First-principles data

Within r2SCAN+rVV10, H2 adsorbed on a full inhibitor layer of HCOOH (bound by HCOOH + OH* → CHO2* + H2O; 1.4 per nm²) on methylated amorphous SiO2 (a model of SiOCH), with 2.8 Si-CH3 and 1.4 OH per nm² (1.45 nm² cell) (remark: one patch of a glass that a learned potential made; the slab may have a lower form) is found to have a change in the cell's dipole moment on adsorption (positive if its positive end points outward) of 0.00 e Å, a zero-point energy correction to the adsorption energy of 0.04 eV and a harmonic entropy change of adsorption, ΔS$_{ads}$(250 °C, 1 bar) of -60 J/(mol K).
Butanethiol adsorbed on bare Ta(110) (1.23 nm² cell) was studied in r2SCAN+rVV10, where its change in the cell's dipole moment on adsorption (positive if its positive end points outward) equals 0.61 e Å, its ΔΦ equals -0.90 eV, its zero-point energy correction to the adsorption energy equals 0.02 eV and its harmonic entropy change of adsorption, ΔS$_{ads}$(250 °C, 1 bar) equals -189 J/(mol K).
H2 adsorbed on a full inhibitor layer of methanesulfonic acid (bound by MeSO3H → CH3SO3* + ½ H2; 5.7 per nm²) on Ru(0001) (clean surface) (A = 1.57 nm² per cell) was studied in r2SCAN+rVV10 (remark: the reference surface relaxed to a lower form), where its change in the cell's dipole moment on adsorption (positive if its positive end points outward) equals 0.07 e Å, its ΔΦ equals -0.09 eV, its zero-point energy correction to the adsorption energy equals 0.13 eV and its harmonic entropy change of adsorption, ΔS$_{ads}$(250 °C, 1 bar) equals -112 J/(mol K).
Within r2SCAN+rVV10, (dimethylamino)trimethylsilane adsorbed on HfO$_{2}$ (amorphous, bare surface) (A = 1.19 nm² per cell) (remark: one patch of a glass that a learned potential made) is found to have a change in the cell's dipole moment on adsorption (positive if its positive end points outward) of 0.54 e Å, a zero-point energy correction to the adsorption energy of 0.09 eV and a harmonic entropy change of adsorption, ΔS$_{ads}$(250 °C, 1 bar) of -209 J/(mol K).
Methoxo(methyl)bis(methylcyclopentadienyl)hafnium adsorbed on (3 NH$_{2}$ + 1 NH$_{3}$) per 4 top Al atoms on AlN(0001) (A = 1.00 nm² per cell) was studied in r2SCAN+rVV10 (remark: the polar slab has an unscreened field), where its change in the cell's dipole moment on adsorption (positive if its positive end points outward) equals -0.30 e Å, its zero-point energy correction to the adsorption energy equals 0.01 eV and its harmonic entropy change of adsorption, ΔS$_{ads}$(250 °C, 1 bar) equals -196 J/(mol K).
Aniline adsorbed on amorphous Ta$_{2}$O$_{5}$ surface with an OH density of 4.7 nm⁻² (A = 1.27 nm² per cell) was studied in r2SCAN+rVV10 (remark: one patch of a glass that a learned potential made; the slab has a lower form), where its change in the cell's dipole moment on adsorption (positive if its positive end points outward) equals -0.01 e Å, its zero-point energy correction to the adsorption energy equals 0.09 eV and its harmonic entropy change of adsorption, ΔS$_{ads}$(250 °C, 1 bar) equals -189 J/(mol K).
Within r2SCAN+rVV10, TiCl4 adsorbed on amorphous TiO$_{2}$ surface with an OH density of 4.1 nm⁻² (A = 1.46 nm² per cell) (remark: one patch of a glass that a learned potential made; the adsorbed molecule has a nearly broken bond) is found to have a change in the cell's dipole moment on adsorption (positive if its positive end points outward) of -0.52 e Å, a zero-point energy correction to the adsorption energy of 0.06 eV and a harmonic entropy change of adsorption, ΔS$_{ads}$(250 °C, 1 bar) of -184 J/(mol K).
Within r2SCAN+rVV10, dicarbonyl(cyclopentadienyl)cobalt adsorbed on W(110) (clean surface) (A = 1.13 nm² per cell) (remark: the adsorbed molecule has a nearly broken bond) is found to have a change in the cell's dipole moment on adsorption (positive if its positive end points outward) of 0.33 e Å, a ΔΦ of -0.53 eV, a zero-point energy correction to the adsorption energy of -0.23 eV and a harmonic entropy change of adsorption, ΔS$_{ads}$(250 °C, 1 bar) of -231 J/(mol K).
Butanethiol adsorbed on Cu(100), with half a layer of Cl in fourfold hollows (c(2×2)) (1.01 nm² cell) was studied in r2SCAN+rVV10, where its change in the cell's dipole moment on adsorption (positive if its positive end points outward) equals 0.20 e Å, its ΔΦ equals -0.35 eV, its zero-point energy correction to the adsorption energy equals 0.01 eV and its harmonic entropy change of adsorption, ΔS$_{ads}$(250 °C, 1 bar) equals -158 J/(mol K).
Within r2SCAN+rVV10, MoO2Cl2 adsorbed on Pt(111) (clean surface) (A = 1.07 nm² per cell) (remark: its electronic state is in doubt; the adsorbed molecule has a nearly broken bond) is found to have a change in the cell's dipole moment on adsorption (positive if its positive end points outward) of -0.10 e Å, a ΔΦ of 0.18 eV, a zero-point energy correction to the adsorption energy of 0.01 eV and a harmonic entropy change of adsorption, ΔS$_{ads}$(250 °C, 1 bar) of -184 J/(mol K).
Within r2SCAN+rVV10, H2 adsorbed on amorphous Si3N4 with 4.3 NH2 and 4.3 NH per nm², carrying the product of Ru(dmbd)(CO)3 → Ru(dmbd)(CO)2* + CO (A = 1.16 nm² per cell) (remark: one patch of a glass that a learned potential made; the slab has a lower form) is found to have a change in the cell's dipole moment on adsorption (positive if its positive end points outward) of 0.02 e Å, a zero-point energy correction to the adsorption energy of 0.06 eV and a harmonic entropy change of adsorption, ΔS$_{ads}$(250 °C, 1 bar) of -78 J/(mol K).
Within r2SCAN+rVV10, ethanol adsorbed on hydroxylated m-ZrO$_{2}$(-111) with 4.5 bridging OH/nm² (A = 1.33 nm² per cell) (remark: includes a rearrangement of the surface) is found to have a change in the cell's dipole moment on adsorption (positive if its positive end points outward) of 0.16 e Å, a zero-point energy correction to the adsorption energy of 0.02 eV and a harmonic entropy change of adsorption, ΔS$_{ads}$(250 °C, 1 bar) of -170 J/(mol K).
Within r2SCAN+rVV10, GeCl4 adsorbed on Si(100)-(2×1) with two Cl per dimer, one on each dimer atom (A = 1.18 nm² per cell) is found to have a change in the cell's dipole moment on adsorption (positive if its positive end points outward) of -0.03 e Å, a zero-point energy correction to the adsorption energy of 0.01 eV and a harmonic entropy change of adsorption, ΔS$_{ads}$(250 °C, 1 bar) of -149 J/(mol K).
Dicarbonyl(cyclopentadienyl)(ethyl)ruthenium adsorbed on Cu2O(100) with 5.6 bridging OH per nm² (a model of copper's native oxide) (1.43 nm² cell) was studied in r2SCAN+rVV10, where its change in the cell's dipole moment on adsorption (positive if its positive end points outward) equals 0.35 e Å, its zero-point energy correction to the adsorption energy equals 0.03 eV and its harmonic entropy change of adsorption, ΔS$_{ads}$(250 °C, 1 bar) equals -187 J/(mol K).
AsH3 adsorbed on Ge(100)-p(2×2) (bare surface, buckled dimers) (A = 1.28 nm² per cell) was studied in r2SCAN+rVV10, where its change in the cell's dipole moment on adsorption (positive if its positive end points outward) equals 0.43 e Å, its zero-point energy correction to the adsorption energy equals 0.05 eV and its harmonic entropy change of adsorption, ΔS$_{ads}$(250 °C, 1 bar) equals -135 J/(mol K).
Within r2SCAN+rVV10, H2O adsorbed on a full inhibitor layer of (dimethylamino)trimethylsilane (bound by SiMe3(NMe2) → SiC3H9* + C2H6N*; 1.3 per nm²) on bare TiSi$_{2}$ (C54) (001) (A = 1.57 nm² per cell) (remark: the slab has a lower form) is found to have a change in the cell's dipole moment on adsorption (positive if its positive end points outward) of 0.01 e Å, a ΔΦ of -0.01 eV, a zero-point energy correction to the adsorption energy of 0.07 eV and a harmonic entropy change of adsorption, ΔS$_{ads}$(250 °C, 1 bar) of -138 J/(mol K).
Within r2SCAN+rVV10, MoF6 adsorbed on bare cubic TaN(100), distorted (A = 1.54 nm² per cell) (remark: a structure isn't fully relaxed; the ideal slab's distortion is peculiar to this cell) is found to have a change in the cell's dipole moment on adsorption (positive if its positive end points outward) of -1.21 e Å, a ΔΦ of 1.45 eV, a zero-point energy correction to the adsorption energy of 0.03 eV and a harmonic entropy change of adsorption, ΔS$_{ads}$(250 °C, 1 bar) of -200 J/(mol K).
Si2H6 adsorbed on a-Si$_{2}$N$_{2}$O (NH$_{2}$: 1.7 nm⁻², OH: 3.4 nm⁻², NH: 3.4 nm⁻²) (A = 1.18 nm² per cell) was studied in r2SCAN+rVV10 (remark: one patch of a glass that a learned potential made; the slab has a lower form), where its change in the cell's dipole moment on adsorption (positive if its positive end points outward) equals -0.09 e Å, its zero-point energy correction to the adsorption energy equals 0.04 eV and its harmonic entropy change of adsorption, ΔS$_{ads}$(250 °C, 1 bar) equals -142 J/(mol K).
Within r2SCAN+rVV10, butanethiol adsorbed on bare CoSi2(111), ending in a Si-Co-Si trilayer (1.10 nm² cell) is found to have a change in the cell's dipole moment on adsorption (positive if its positive end points outward) of 0.59 e Å, a ΔΦ of -0.96 eV, a zero-point energy correction to the adsorption energy of 0.04 eV and a harmonic entropy change of adsorption, ΔS$_{ads}$(250 °C, 1 bar) of -185 J/(mol K).
Butanethiol adsorbed on H-terminated Si$_{0.5}$Ge$_{0.5}$(100)-(2×1) (one H per dimer atom) (A = 1.22 nm² per cell) was studied in r2SCAN+rVV10 (remark: one random arrangement of the alloy), where its change in the cell's dipole moment on adsorption (positive if its positive end points outward) equals 0.22 e Å, its zero-point energy correction to the adsorption energy equals 0.02 eV and its harmonic entropy change of adsorption, ΔS$_{ads}$(250 °C, 1 bar) equals -162 J/(mol K).
Within r2SCAN+rVV10, MoO2Cl2 adsorbed on wurtzite CoO(0001) with 5.7 bridging OH per nm² (a model of native cobalt oxide) (A = 1.40 nm² per cell) (remark: includes a rearrangement of the surface) is found to have a change in the cell's dipole moment on adsorption (positive if its positive end points outward) of -0.23 e Å, a zero-point energy correction to the adsorption energy of 0.04 eV and a harmonic entropy change of adsorption, ΔS$_{ads}$(250 °C, 1 bar) of -184 J/(mol K).
Within r2SCAN+rVV10, bis(cyclopentadienyl)dimethylhafnium adsorbed on O-terminated TiN(111) with 1 ML O on the sites of the next N layer and H on 1/3 of the O atoms (A = 0.93 nm² per cell) is found to have a change in the cell's dipole moment on adsorption (positive if its positive end points outward) of 0.01 e Å, a ΔΦ of -0.02 eV, a zero-point energy correction to the adsorption energy of 0.05 eV and a harmonic entropy change of adsorption, ΔS$_{ads}$(250 °C, 1 bar) of -196 J/(mol K).
Within r2SCAN+rVV10, tricarbonyl(2,3-dimethylbutadiene)ruthenium adsorbed on amorphous MoO$_{3}$ with an OH density of 4.1 nm⁻², as a model of native Mo oxide (A = 1.46 nm² per cell) (remark: an electron probably moves on adsorption; one patch of a glass that a learned potential made) is found to have a change in the cell's dipole moment on adsorption (positive if its positive end points outward) of 0.10 e Å, a zero-point energy correction to the adsorption energy of 0.03 eV and a harmonic entropy change of adsorption, ΔS$_{ads}$(250 °C, 1 bar) of -204 J/(mol K).
Within r2SCAN+rVV10, H2 adsorbed on amorphous Al$_{2}$O$_{3}$ with 7.2 OH nm⁻² after the reaction O-H* + MoOCl$_{4}$ → O-MoOCl$_{3}$* + HCl (A = 1.11 nm² per cell) (remark: one patch of a glass that a learned potential made; the slab has a lower form) is found to have a change in the cell's dipole moment on adsorption (positive if its positive end points outward) of 0.04 e Å, a zero-point energy correction to the adsorption energy of 0.08 eV and a harmonic entropy change of adsorption, ΔS$_{ads}$(250 °C, 1 bar) of -89 J/(mol K).